Computed values

Q: What does HSE06 give for Ge_In defect near the interface between amorphous HfO2 and the amorphous In2O3 beneath it (a-In2O3 side of interface 1, d = 3.1 Å) (remark: one site in one model; a metastable level; the glass itself may hold the carrier; includes a wider rearrangement of the stack; this method missed its lab check)?
A: The defect level (+2/+1) above E_V of a-In2O3 is 0.81 eV.